Compound & Symmetry & Functional & Bulk modulus [GPa] \\
\hline
In$_4$NP$_2$Bi & Pmm2 & GGA-PBEsol & 63 \\